Computed values

We ran r²SCAN on Ca₂ZnIn₃ (space group #25) and found that its principal component of the electric field gradient at the zinc site is 7.06 ×10²¹ V/m², its (Vxx − Vyy)/Vzz at the Zn site is 0.08, its Zn quadrupolar coupling magnitude is 20.8 MHz and its highest-frequency Zn NQR line is 6.24 MHz.

We ran r2SCAN+U shifted to the HSE06 gap on Li₂MnCl₅ (space group #8) and found that its long-wavelength limit of the optical refractive index n∞ is 1.79, its clamped-ion dielectric permittivity ε(∞) is 3.21, its real part of the complex refractive index at 589 nm is 1.88, its zero-frequency electronic birefringence Δn(0) is 0.210, its birefringence at a wavelength of 589 nm is 0.290 and its photon energy at which the direct absorption coefficient reaches 1 μm⁻¹ is 2.68 eV.

When LiBrCl4 (space group P-1) is calculated with r2SCAN+rVV10, the ΔHf is -0.8 eV atom⁻¹.

When PuAlB₄ (space group #55) is calculated with r²SCAN, the Pu spin moment magnitude (with SOC) is 4.18 μ_B.

When Ba₂CeTiO₆ (space group #12) is calculated with r2SCAN shifted to the HSE06 gap, the photon energy at which the direct absorption coefficient reaches 1 μm⁻¹ is 4.32 eV, the calculated E_onset − Eg is 0.30 eV, the photon energy at which the direct absorption coefficient reaches 10 μm⁻¹ is 4.35 eV, the α_direct at λ = 589 nm is 0.00 per μm and the maximum theoretical PV efficiency for a 0.5-micrometer-thick absorber (direct absorption only) is 0.0 %.

We ran r²SCAN on DyWB4 (space group Pbam) and found that its average net Bader charge per Dy atom is 1.67 e, its average net Bader charge per W atom is 0.80 e and its average net Bader charge per B atom is -0.62 e.

We ran r²SCAN on CaAgAuSi₂ (space group #119) (remark: metallic, and in good metals electrons carry most of the heat) and found that its K/G is 2.13, its longitudinal speed of sound is 4.69 km/s, its transverse wave speed cT is 2.52 km/s, its Debye-averaged speed of sound is 2.81 km/s, its Debye temperature θD is 315 K and its κL,min is 0.76 W/m·K.

We ran r2SCAN+U on SrZnCoF₆ (space group #163) and found that its occupation n_3d per Zn atom is 10, its occupied Zn 3d band center relative to the valence band maximum is -4.04 eV, its occupation n_3d per Co atom is 7.1, its occupied Co 3d band center relative to the valence band maximum is -2.05 eV, its occupation n_2p per F atom is 5.8 and its occupied F 2p band center relative to the valence band maximum is -3.81 eV.

When MgZrAu₄ (space group #65) is calculated with r²SCAN, the interband ε2 averaged over 800–2500 nm is 18.

We ran r²SCAN on ScZrGe (space group P4/nmm) and found that its Sc-3d N(EF) per eV per Sc atom is 0.64, its Zr-4d N(EF) per eV per Zr atom is 0.81, its Ge-4s N(EF) per eV per Ge atom is 0.006 and its Ge-4p N(EF) per eV per Ge atom is 0.15.

When TlCaO₂Br (space group #11) is calculated with r2SCAN shifted to the HSE06 gap, the long-wavelength limit of the optical refractive index n∞ is 1.92, the clamped-ion dielectric permittivity ε(∞) is 3.69, the real part of the complex refractive index at 589 nm is 1.99, the zero-frequency electronic birefringence Δn(0) is 0.173, the birefringence at a wavelength of 589 nm is 0.193 and the Abbe number Vd is 16.

When SrCa₂Si₆ (space group #12) is calculated with r²SCAN, the modulus of rigidity (G) is 38.9 GPa, the Young's modulus E is 97.0 GPa, the ν is 0.25, the crystallographic density Dx is 2.80 g/cc, the B is 59.9 GPa and the A^U is 1.5.

We ran r²SCAN on Sc₅Ru₄Rh (space group #123) and found that its principal component of the electric field gradient at the rhodium site is -1.68 ×10²¹ V/m² and its (Vxx − Vyy)/Vzz at the Rh site is 0.00.

We ran r2SCAN+U+rVV10 on RbNiIrCl₆ (space group #149) and found that its calculated direct gap Eg^dir is 2.44 eV and its calculated energy gap including spin-orbit interaction is 2.17 eV.

We ran r²SCAN on the 155Gd Mössbauer parameters of GdY₂Mg₃HgAl₂ (space group #38) and found that its Gd IS (vs. SmPd₃ source) is 0.40 mm/s, its Gd Mössbauer quadrupole coupling constant e²qQ is -4.45 mm/s, its principal component of the electric field gradient at the gadolinium site is -10.1 ×10²¹ V/m² and its (Vxx − Vyy)/Vzz at the Gd site is 0.82.

When Y₄RhIn (space group #15) is calculated with r²SCAN, the nearest-neighbour bond length d(Y–Rh) is 2.81 Å and the nearest-neighbour bond length d(Y–In) is 3.20 Å.

We ran r2SCAN+rVV10 on LaZrSb₂ (space group #166) and found that its interband part of Im ε(ω) at a photon energy of 3 eV is 13 and its interband part of Im ε(ω) at a photon energy of 5 eV is 9.3.

We ran r2SCAN+U on La₂CoPtO₆ (space group #148) and found that its Co quadrupolar coupling magnitude is 92.0 MHz, its highest-frequency Co NQR line is 19.7 MHz, its principal component of the electric field gradient at the oxygen site is 11.4 ×10²¹ V/m², its (Vxx − Vyy)/Vzz at the O site is 0.14, its O quadrupolar coupling magnitude is 7.05 MHz and its highest-frequency O NQR line is 2.11 MHz.

When CoZnGe (space group #131) is calculated with r²SCAN, the volume is 14 Å^3/atom.

We ran r2SCAN+rVV10 on Y₇C₂Bi₃ (space group #65) and found that its nearest-neighbour bond length d(Y–C) is 2.41 Å and its nearest-neighbour bond length d(Y–Bi) is 3.31 Å.

When C₁₀H₁₁ClN₂OS (space group #2) is calculated with r2SCAN+rVV10, the ΔHf is -0.2 eV atom⁻¹.

We ran r2SCAN+U on Ba10MnRu4O20 (space group I4/mmm) and found that its occupation n_2p per O atom is 5.1 and its centre of gravity of the occupied O 2p states with respect to the Fermi energy is -3.39 eV.

When TlBe₂WF₈ (space group #148) is calculated with HSE, the largest absolute integrated magnetization in any W atomic sphere is 1.53 μ_B.

When Co₂NiPt₆ (space group #69) is calculated with r²SCAN, the net magnetization is 0.8 μB per atom.

When ScAuZn (space group #71) is calculated with r²SCAN, the energy width ΔE of the hyperbolic window is 0.00 eV and the interband ε2 averaged over 800–2500 nm is 37.

When Ni₈Zn (space group #139) is calculated with r²SCAN, the magnetic moment at the Zn site is -0.04 μ_B.

When As₂S₃ (space group #62) is calculated with r2SCAN+rVV10, the electron band mass is 0.37 m_0.

When Pt₂HfGa (space group #194) is calculated with r²SCAN, the wavelength of the reflectance dip is 520 nm and the R_min at the reflectivity dip is 34 %.

When YPdGa (space group Pnma) is calculated with r²SCAN, the principal component of the electric field gradient at the yttrium site is 1.96 ×10²¹ V/m², the (Vxx − Vyy)/Vzz at the Y site is 0.63, the principal component of the electric field gradient at the gallium site is 7.01 ×10²¹ V/m², the (Vxx − Vyy)/Vzz at the Ga site is 0.06, the Ga quadrupolar coupling magnitude is 29.0 MHz and the highest-frequency Ga NQR line is 14.5 MHz.

We ran r2SCAN+U+rVV10 on Rb₃Cu₂Br₂Cl₅ (space group #139) and found that its average net Bader charge per Rb atom is 0.86 e, its average net Bader charge per Cu atom is 0.93 e, its average net Bader charge per Br atom is -0.63 e and its average net Bader charge per Cl atom is -0.63 e.

When CoNiZn₂ (space group #123) is calculated with r²SCAN, the net magnetization is 0.0 μB per atom.

When HfRhSn (space group #190) is calculated with r²SCAN, the bulk modulus is 162 GPa.